DFT-r2SCAN run on cubic Laves phase ZrCo₂, W-on-Zr substitution, 1/8 substitution finished: lattice constant a = 6.806 Å, mean distance from the doped site to its 16 nearest neighbours = 2.806 Å, change in volume per atom = -1.471 %
DFT-PBEsol run on HgS (Cm) finished: lattice constant a = 7.211 Å, lattice constant b = 4.166 Å, lattice constant c = 20.55 Å, density = 7.563 g/cm³, mean distance to the nearest neighbour = 2.548 Å, mean distance from Hg to its 4 nearest neighbours = 2.550 Å; vs experiment: HgS (cinnabar, P3121): density = 8.2 g/cm³ (calculated from X-ray cell)
DFT-r2SCAN run on Mg₁₅Sb (P6̄m2), Ag-on-Mg substitution (site 2 of 5), 1/45 substitution finished: lattice constant a = 6.352 Å, lattice constant c = 10.24 Å, mean distance from the doped site to its 12 nearest neighbours = 3.098 Å, change in volume per atom = -1.153 %
DFT-r2SCAN run on SnGe₈Si₃ (C2), Ga-on-Ge substitution (site 4 of 5), 1/24 substitution finished: lattice constant a = 5.676 Å, lattice constant b = 17.08 Å, lattice constant c = 5.665 Å, mean distance from the doped site to its 4 nearest neighbours = 2.449 Å, change in volume per atom = 0.004 %
DFT-r2SCAN run on TiW₃ (R3̄m) finished: lattice constant a = 8.905 Å, lattice constant c = 2.767 Å, density = 15.71 g/cm³, mean distance to the nearest neighbour = 2.731 Å, shortest distance between two atoms = 2.731 Å
DFT-r2SCAN run on Ba₆Ni₅O₁₅ (R32), Ca-on-Ba substitution (8-fold site), 1/6 substitution finished: lattice constant a = 9.790 Å, lattice constant c = 12.68 Å, mean distance from the doped site to its 8 nearest neighbours = 2.628 Å, change in volume per atom = -3.230 %
DFT-r2SCAN run on FeIr4Co3 (C2/m) finished: lattice constant a = 5.351 Å, lattice constant b = 5.353 Å, lattice constant c = 7.750 Å
DFT-r2SCAN run on LaAg₂Al₂ (I4/mmm), Pb-on-Ag substitution, 1/10 substitution finished: lattice constant a = 4.514 Å, lattice constant c = 10.72 Å, mean distance from the doped site to its 4 nearest neighbours = 2.805 Å, change in volume per atom = 1.516 %
DFT-r2SCAN run on Ti₃Ni₄Ge₂Si₂ (C2/m), Zn-on-Ni substitution, 1/12 substitution finished: lattice constant a = 7.369 Å, lattice constant b = 12.35 Å, lattice constant c = 3.738 Å, mean distance from the doped site to its 10 nearest neighbours = 2.563 Å, change in volume per atom = 1.094 %
DFT-r2SCAN run on NiAuZn3 (P21/m) finished: lattice constant a = 5.982 Å, lattice constant b = 3.683 Å, lattice constant c = 6.247 Å, density = 10.92 g/cm³, mean distance to the nearest neighbour = 2.563 Å, β of the conventional cell = 93.25 °
DFT-r2SCAN run on PdAg₂ (Pnma) finished: lattice constant a = 7.745 Å, lattice constant b = 2.804 Å, lattice constant c = 9.188 Å
DFT-r2SCAN run on IrCo₅Al₆ (Cmmm) finished: lattice constant a = 4.042 Å, lattice constant b = 12.13 Å, lattice constant c = 5.719 Å, density = 7.687 g/cm³, mean distance to the nearest neighbour = 2.442 Å, shortest distance between two atoms = 2.429 Å
DFT-r2SCAN run on Y₁₀In₃Sn₃ (P6̄2m) finished: lattice constant a = 8.965 Å, lattice constant c = 6.693 Å
DFT-r2SCAN run on Na₂CdSiSe₄ (I4̄2m) finished: lattice constant a = 7.564 Å, lattice constant c = 6.707 Å
DFT-r2SCAN run on Nb₂AlC MAX phase (P6₃/mmc), Br-on-C substitution, 1/8 substitution finished: lattice constant a = 3.117 Å, lattice constant c = 14.29 Å, mean distance from the doped site to its 6 nearest neighbours = 2.482 Å, change in volume per atom = 3.237 %
DFT-r2SCAN run on Co3CuAl4 (P4/mmm) finished: lattice constant a = 2.823 Å, lattice constant c = 11.70 Å, density = 6.205 g/cm³, mean distance to the nearest neighbour = 2.458 Å, shortest distance between two atoms = 2.441 Å
DFT-r2SCAN run on Hf₂ZrTaSi₂ (Fmm2), W-on-Hf substitution, 1/12 substitution finished: lattice constant a = 5.178 Å, lattice constant b = 9.033 Å, lattice constant c = 9.130 Å, mean distance from the doped site to its 15 nearest neighbours = 3.096 Å, change in volume per atom = -1.069 %
DFT-r2SCAN run on La₃NTeSe (P2₁/m) finished: lattice constant a = 9.221 Å, lattice constant b = 4.247 Å, lattice constant c = 9.612 Å, density = 5.702 g/cm³, mean distance to the nearest neighbour = 2.685 Å, β of the conventional cell = 99.61 °
DFT-r2SCAN run on VPtSe4, Nb substituting for V in a sheet, 1 in 6 finished: lattice constant a = 3.610 Å, lattice constant b = 5.992 Å, height between the outermost atoms = 3.377 Å, mean distance from the doped site to its 6 nearest neighbours = 2.604 Å, change in area per atom = 1.291 %
DFT-r2SCAN run on NiBiF5 (C2/c), Pb substituting for Bi, 1 in 4 (remark: not the ground state) finished: lattice constant a = 9.141 Å, lattice constant b = 6.629 Å, lattice constant c = 7.720 Å, mean distance from the doped site to its 7 nearest neighbours = 2.426 Å, change in volume per atom = -0.313 %
DFT-r2SCAN run on Ti₆Sn₂O (Fm3̄m) finished: lattice constant a = 8.324 Å
DFT-r2SCAN run on ZrSe₂ (Pca2₁) finished: lattice constant a = 6.732 Å, lattice constant b = 6.424 Å, lattice constant c = 6.483 Å, density = 5.903 g/cm³, mean distance to the nearest neighbour = 2.656 Å, shortest distance between two atoms = 2.606 Å; vs experiment: ZrSe2 (hexagonal, P-3m1): density = 5.48 g/cm³
DFT-PBEsol run on Zr₃V₂Ag (P4/mmm) finished: lattice constant a = 3.218 Å, lattice constant c = 10.52 Å, density = 7.371 g/cm³, mean distance to the nearest neighbour = 2.842 Å, mean distance from V to its 12 nearest neighbours = 2.948 Å
DFT-r2SCAN run on Hf₂CuAs₄ (P4̄m2) finished: lattice constant a = 3.742 Å, lattice constant c = 9.116 Å
DFT-HSE06 run on Hf₃ZrO₈ (C2/m) finished: lattice constant a = 9.684 Å, lattice constant b = 6.459 Å, lattice constant c = 4.844 Å
DFT-r2SCAN run on V₂W₅Mo₅ (C2/m) finished: lattice constant a = 13.28 Å, lattice constant b = 4.425 Å, lattice constant c = 7.669 Å
DFT-r2SCAN run on Mg₃HgTe₄ (P4̄3m), Se-on-Te substitution, 1/16 substitution finished: lattice constant a = 6.460 Å, mean distance from the doped site to its 4 nearest neighbours = 2.644 Å, change in volume per atom = -1.423 %
DFT-r2SCAN run on TiTa₂Nb₃C₃ (R3), Hf-on-Ti substitution, 1/4 substitution finished: lattice constant a = 5.400 Å, lattice constant c = 14.91 Å, mean distance from the doped site to its 3 nearest neighbours = 2.255 Å, change in volume per atom = 0.898 %
DFT-r2SCAN run on SrCuF₄ (I4/mcm), S-on-F substitution, 1/16 substitution finished: lattice constant a = 5.725 Å, lattice constant c = 10.63 Å, mean distance from the doped site to its nearest neighbour = 2.157 Å, change in volume per atom = 2.498 %
DFT-r2SCAN run on ZnHfN₂ (P3m1), C-on-N substitution (6-fold site), 1/18 substitution finished: lattice constant a = 3.253 Å, lattice constant c = 5.279 Å, mean distance from the doped site to its 6 nearest neighbours = 2.206 Å, change in volume per atom = 0.377 %
DFT-r2SCAN run on La₆AlBi (P4/mmm) finished: lattice constant a = 5.029 Å, lattice constant c = 10.08 Å
DFT-r2SCAN run on NbVMo6 (P4/mmm), Ti substituting for Nb, 1 in 4 finished: lattice constant a = 4.443 Å, lattice constant c = 6.287 Å, mean distance from the doped site to its 8 nearest neighbours = 2.735 Å, change in volume per atom = -0.439 %